NbV5CoRh (Pmm2, orthorhombic) by r²SCAN -> mean distance from V to its 14 nearest neighbours 2.767 Å
B5N4P(100) surface (I-4, tetragonal), thickness t = 9.0 Å by r²SCAN -> ionization potential 5.4 eV
Sc3P (Pnma, orthorhombic), neutral point defect V(Sc) (14-fold site), calculated in a cell of 32 atoms by HLE17 -> density of states within about 0.4 eV of the Fermi level 1.309 states/eV per atom
TaNi5(100) surface (C2/m, monoclinic), thickness t = 15.2 Å by r²SCAN -> mean distance to the nearest neighbour 2.476 Å, distance between the film's outermost nuclei 13.84 Å, shortest distance between two atoms 2.453 Å